Relaxed structures from a DFT study of atomic H adsorbed on Si-terminated tetragonal MoSi2(112) precovered with 4.0 PF3 per nm²

They can include metastable forms and reference structures, such as a clean host or a free molecule. Learned potentials proposed many of the starting structures, and made any amorphous part.

A slab (F15HMo24P5Si60), relaxed in rev-vdW-DF2 with the first 48 atoms held:
105
Lattice="12.8556 0 0 -3.222 9.6417 0 0 0 25" pbc="T T F"
Si 3.178 3.18 6
Si 9.606 3.18 6
Si -0.039 6.394 6
Si 6.389 6.394 6
Si 3.172 9.608 6
Si 9.6 9.608 6
Si 5.609 2.397 6.673
Si 12.036 2.397 6.673
Si 2.392 5.611 6.673
Si 8.82 5.611 6.673
Si -0.825 8.825 6.673
Si 5.603 8.825 6.673
Mo 1.581 1.583 7.321
Mo 8.009 1.583 7.321
Mo 4.793 4.797 7.321
Mo 11.22 4.797 7.321
Mo 1.576 8.011 7.321
Mo 8.004 8.011 7.321
Si 3.982 0.769 7.968
Si 10.41 0.769 7.968
Si 0.765 3.983 7.968
Si 7.193 3.983 7.968
Si 3.977 7.197 7.968
Si 10.404 7.197 7.968
Si 3.196 3.199 8.641
Si 9.624 3.199 8.641
Si -0.02 6.413 8.641
Si 6.407 6.413 8.641
Si 3.191 9.627 8.641
Si 9.619 9.627 8.641
Mo 5.597 2.385 9.289
Mo 12.024 2.385 9.289
Mo 2.38 5.599 9.289
Mo 8.808 5.599 9.289
Mo -0.836 8.813 9.289
Mo 5.591 8.813 9.289
Si 1.57 1.571 9.937
Si 7.997 1.571 9.937
Si 4.781 4.785 9.937
Si 11.209 4.785 9.937
Si 1.564 7.999 9.937
Si 7.992 7.999 9.937
Si 4 0.787 10.609
Si 10.428 0.787 10.609
Si 0.784 4.001 10.609
Si 7.212 4.001 10.609
Si 3.995 7.215 10.609
Si 10.423 7.215 10.609
Mo 9.619 3.184 11.28
Mo -0.007 6.376 11.307
Mo 6.387 6.385 11.326
Mo 3.186 9.598 11.3
Mo 9.604 9.632 11.336
Mo 3.16 3.217 11.369
Si 5.607 2.379 11.843
Si 11.959 2.432 11.798
Si 2.35 5.691 11.783
Si -0.82 8.802 11.842
Si 8.81 5.599 11.969
Si 5.601 8.816 12.02
Si 1.688 1.518 12.562
Si 8.06 1.563 12.636
Si 4.957 4.76 12.606
Si 11.242 4.791 12.609
Si 1.591 8.001 12.668
Si 7.997 7.996 12.688
Mo -2.38 7.189 13.127
Mo 4.035 0.756 13.175
Mo 10.464 0.846 13.213
Mo 7.234 3.945 13.192
Mo 0.788 4.035 13.347
Mo 3.97 7.226 13.272
Si 3.169 9.541 13.85
Si 9.589 3.158 13.861
Si -0.11 6.344 13.878
Si 6.342 6.663 13.924
Si -0.278 1.91 14.027
Si 3.185 2.864 14.025
Si 2.984 5.107 13.992
Si 9.603 9.303 13.993
Si 5.999 2.148 14.358
Si -0.475 8.611 14.373
Si 9.451 5.418 14.605
Si 7.309 5.169 15.389
P 10.163 0.592 15.532
P 3.844 7.316 15.604
P 0.598 4.053 15.691
F 8.856 1.071 16.304
F 2.429 7.592 16.282
F 7.179 8.87 16.318
F -0.802 4.302 16.399
F 11.162 1.436 16.472
F 4.199 6.025 16.486
F 4.634 8.322 16.535
F 1.017 2.783 16.563
F 1.411 5.094 16.582
P 5.602 1.986 16.665
P -1.014 8.296 16.684
H 6.775 5.027 16.779
F 4.514 2.967 17.228
F -2.035 7.199 17.151
F 5.075 0.634 17.255
F -1.681 9.574 17.308
F 6.76 2.29 17.672
F 0.113 8.06 17.75

A slab (F15HMo24P5Si60), relaxed in rev-vdW-DF2 with the first 48 atoms held:
105
Lattice="12.8556 0 0 -3.222 9.6417 0 0 0 25" pbc="T T F"
Si 3.178 3.18 6
Si 9.606 3.18 6
Si -0.039 6.394 6
Si 6.389 6.394 6
Si 3.172 9.608 6
Si 9.6 9.608 6
Si 5.609 2.397 6.673
Si 12.036 2.397 6.673
Si 2.392 5.611 6.673
Si 8.82 5.611 6.673
Si -0.825 8.825 6.673
Si 5.603 8.825 6.673
Mo 1.581 1.583 7.321
Mo 8.009 1.583 7.321
Mo 4.793 4.797 7.321
Mo 11.22 4.797 7.321
Mo 1.576 8.011 7.321
Mo 8.004 8.011 7.321
Si 3.982 0.769 7.968
Si 10.41 0.769 7.968
Si 0.765 3.983 7.968
Si 7.193 3.983 7.968
Si 3.977 7.197 7.968
Si 10.404 7.197 7.968
Si 3.196 3.199 8.641
Si 9.624 3.199 8.641
Si -0.02 6.413 8.641
Si 6.407 6.413 8.641
Si 3.191 9.627 8.641
Si 9.619 9.627 8.641
Mo 5.597 2.385 9.289
Mo 12.024 2.385 9.289
Mo 2.38 5.599 9.289
Mo 8.808 5.599 9.289
Mo -0.836 8.813 9.289
Mo 5.591 8.813 9.289
Si 1.57 1.571 9.937
Si 7.997 1.571 9.937
Si 4.781 4.785 9.937
Si 11.209 4.785 9.937
Si 1.564 7.999 9.937
Si 7.992 7.999 9.937
Si 4 0.787 10.609
Si 10.428 0.787 10.609
Si 0.784 4.001 10.609
Si 7.212 4.001 10.609
Si 3.995 7.215 10.609
Si 10.423 7.215 10.609
Mo 3.199 3.155 11.293
Mo 9.593 3.189 11.288
Mo -0.009 6.404 11.283
Mo 6.428 6.37 11.315
Mo 9.602 9.621 11.259
Mo 6.389 0.013 11.365
Si 12.054 2.391 11.847
Si 5.544 2.466 11.805
Si -0.914 8.882 11.8
Si 2.38 5.559 11.901
Si 8.82 5.609 11.892
Si 5.624 8.804 11.852
Si 1.727 7.902 12.518
Si 8.177 1.551 12.592
Si 11.255 4.772 12.605
Si 1.584 1.532 12.737
Si 8.063 7.992 12.654
Si 4.791 4.769 12.765
Mo 4.039 7.175 13.135
Mo 10.438 7.192 13.103
Mo 10.48 0.78 13.171
Mo 0.802 3.971 13.159
Mo 3.998 0.781 13.329
Mo 7.275 4.07 13.388
Si 3.161 3.167 13.849
Si 9.726 3.083 13.872
Si 6.353 6.39 13.865
Si -0.184 8.058 13.882
Si 9.639 9.432 13.905
Si 6.215 1.895 13.998
Si 3.157 9.264 14.047
Si -0.412 2.119 14.323
Si 5.937 8.66 14.375
Si 2.686 5.438 14.524
Si 9.426 5.412 14.487
Si -0.372 5.806 14.461
P 3.702 0.683 15.657
P 6.878 4.191 15.722
H 2.595 5.442 16.03
F 2.307 1.048 16.333
F 5.386 4.167 16.262
P 10.959 5.29 16.362
F 0.713 8.981 16.488
F 4.593 1.587 16.613
F 7.317 5.415 16.646
F 7.45 3.05 16.665
P 5.482 8.333 16.671
P 12.254 1.496 17.054
F -1.882 6.7 17.093
F -0.669 4.548 17.155
F 4.67 7.098 17.186
F 9.245 9.581 17.237
F 4.681 9.5 17.345
F 9.917 4.576 17.379
F 10.773 1.598 17.599
F 6.716 8.268 17.631
F 0.181 1.995 18.326

A slab (F15HMo24P5Si60), relaxed in rev-vdW-DF2 with the first 48 atoms held:
105
Lattice="12.8556 0 0 -3.222 9.6417 0 0 0 25" pbc="T T F"
Si 3.178 3.18 6
Si 9.606 3.18 6
Si -0.039 6.394 6
Si 6.389 6.394 6
Si 3.172 9.608 6
Si 9.6 9.608 6
Si 5.609 2.397 6.673
Si 12.036 2.397 6.673
Si 2.392 5.611 6.673
Si 8.82 5.611 6.673
Si -0.825 8.825 6.673
Si 5.603 8.825 6.673
Mo 1.581 1.583 7.321
Mo 8.009 1.583 7.321
Mo 4.793 4.797 7.321
Mo 11.22 4.797 7.321
Mo 1.576 8.011 7.321
Mo 8.004 8.011 7.321
Si 3.982 0.769 7.968
Si 10.41 0.769 7.968
Si 0.765 3.983 7.968
Si 7.193 3.983 7.968
Si 3.977 7.197 7.968
Si 10.404 7.197 7.968
Si 3.196 3.199 8.641
Si 9.624 3.199 8.641
Si -0.02 6.413 8.641
Si 6.407 6.413 8.641
Si 3.191 9.627 8.641
Si 9.619 9.627 8.641
Mo 5.597 2.385 9.289
Mo 12.024 2.385 9.289
Mo 2.38 5.599 9.289
Mo 8.808 5.599 9.289
Mo -0.836 8.813 9.289
Mo 5.591 8.813 9.289
Si 1.57 1.571 9.937
Si 7.997 1.571 9.937
Si 4.781 4.785 9.937
Si 11.209 4.785 9.937
Si 1.564 7.999 9.937
Si 7.992 7.999 9.937
Si 4 0.787 10.609
Si 10.428 0.787 10.609
Si 0.784 4.001 10.609
Si 7.212 4.001 10.609
Si 3.995 7.215 10.609
Si 10.423 7.215 10.609
Mo 3.163 3.194 11.309
Mo 9.633 3.173 11.298
Mo -0.012 6.376 11.303
Mo 6.392 6.407 11.265
Mo 3.194 9.613 11.285
Mo 9.594 9.63 11.277
Si 5.605 2.39 11.835
Si 8.812 5.625 11.835
Si -0.826 8.829 11.823
Si 12.018 2.381 11.893
Si 2.379 5.629 11.869
Si 5.613 8.824 11.929
Si 4.863 4.764 12.598
Si 8.035 1.548 12.675
Si 1.589 1.561 12.7
Si 11.255 4.773 12.675
Si 1.617 7.998 12.684
Si 7.97 7.986 12.735
Mo 4.013 0.78 13.149
Mo 4.037 7.238 13.147
Mo 10.433 7.216 13.145
Mo 7.236 4.003 13.156
Mo 10.45 0.862 13.333
Mo 0.832 4.071 13.387
Si -0.09 6.416 13.832
Si 9.636 9.465 13.832
Si 3.261 3.031 13.896
Si 9.605 3.165 13.854
Si 6.45 6.27 13.854
Si 3.162 9.509 13.9
Si 5.984 2.177 14.314
Si 3.054 5.359 14.291
Si -0.56 8.688 14.336
Si 9.155 5.435 14.355
Si -0.35 2.046 14.457
Si 5.86 8.445 14.499
P 9.871 0.72 15.727
P 0.688 4.411 15.718
H -0.251 1.936 15.944
F 8.408 0.826 16.394
F 10.271 2.107 16.527
F -0.713 4.415 16.464
F 1.21 5.745 16.46
P 5.214 2.305 16.705
F 1.467 3.451 16.724
P 8.661 5.09 16.678
P -0.72 8.424 16.672
F 7.472 9.488 16.787
F 5.049 3.815 17.12
F 3.801 1.778 17.168
F 7.907 3.797 17.156
F 7.697 6.19 17.248
F -1.308 7.17 17.409
F 0.642 8.568 17.438
F -1.553 9.548 17.377
F 9.777 5.141 17.774
F 6.068 1.785 17.919

A slab (F15Mo24P5Si60), relaxed in rev-vdW-DF2 with the first 48 atoms held:
104
Lattice="12.8556 0 0 -3.222 9.6417 0 0 0 25" pbc="T T F"
Si 3.178 3.18 6
Si 9.606 3.18 6
Si -0.039 6.394 6
Si 6.389 6.394 6
Si 3.172 9.608 6
Si 9.6 9.608 6
Si 5.609 2.397 6.673
Si 12.036 2.397 6.673
Si 2.392 5.611 6.673
Si 8.82 5.611 6.673
Si -0.825 8.825 6.673
Si 5.603 8.825 6.673
Mo 1.581 1.583 7.321
Mo 8.009 1.583 7.321
Mo 4.793 4.797 7.321
Mo 11.22 4.797 7.321
Mo 1.576 8.011 7.321
Mo 8.004 8.011 7.321
Si 3.982 0.769 7.968
Si 10.41 0.769 7.968
Si 0.765 3.983 7.968
Si 7.193 3.983 7.968
Si 3.977 7.197 7.968
Si 10.404 7.197 7.968
Si 3.196 3.199 8.641
Si 9.624 3.199 8.641
Si -0.02 6.413 8.641
Si 6.407 6.413 8.641
Si 3.191 9.627 8.641
Si 9.619 9.627 8.641
Mo 5.597 2.385 9.289
Mo 12.024 2.385 9.289
Mo 2.38 5.599 9.289
Mo 8.808 5.599 9.289
Mo -0.836 8.813 9.289
Mo 5.591 8.813 9.289
Si 1.57 1.571 9.937
Si 7.997 1.571 9.937
Si 4.781 4.785 9.937
Si 11.209 4.785 9.937
Si 1.564 7.999 9.937
Si 7.992 7.999 9.937
Si 4 0.787 10.609
Si 10.428 0.787 10.609
Si 0.784 4.001 10.609
Si 7.212 4.001 10.609
Si 3.995 7.215 10.609
Si 10.423 7.215 10.609
Mo 3.189 3.154 11.281
Mo 9.594 3.19 11.292
Mo -0.005 6.404 11.292
Mo 6.422 6.374 11.316
Mo 9.601 9.622 11.266
Mo 6.391 0.009 11.366
Si 12.052 2.393 11.839
Si 5.539 2.473 11.799
Si 5.618 8.805 11.848
Si -0.914 8.885 11.797
Si 2.388 5.551 11.903
Si 8.822 5.609 11.885
Si 1.727 7.914 12.513
Si 8.17 1.553 12.597
Si 11.252 4.771 12.607
Si 8.062 7.991 12.647
Si 1.593 1.54 12.743
Si 4.785 4.766 12.79
Mo 10.438 7.191 13.102
Mo 10.475 0.779 13.168
Mo 0.805 3.973 13.176
Mo 4.038 7.187 13.162
Mo 3.995 0.785 13.323
Mo 7.282 4.073 13.392
Si 3.202 3.196 13.846
Si 9.724 3.084 13.877
Si 6.37 6.398 13.861
Si -0.185 8.071 13.882
Si 9.635 9.426 13.906
Si 6.203 1.922 14
Si 3.155 9.296 14.049
Si -0.425 2.1 14.315
Si 2.513 5.54 14.424
Si 5.946 8.666 14.379
Si 9.416 5.418 14.484
Si -0.406 5.83 14.465
P 3.693 0.703 15.653
P 6.863 4.212 15.724
F 2.299 1.074 16.326
F 5.368 4.191 16.254
P 10.933 5.293 16.364
F 0.699 9.004 16.49
F 4.585 1.609 16.608
F 7.297 5.439 16.648
F 7.428 3.074 16.676
P 5.451 8.356 16.678
P 12.216 1.517 17.006
F -0.706 4.519 17.142
F -1.875 6.7 17.1
F 4.606 7.149 17.208
F 9.197 9.602 17.19
F 4.684 9.55 17.343
F 9.884 4.604 17.392
F 10.747 1.634 17.579
F 6.685 8.264 17.636
F 0.175 2.012 18.258
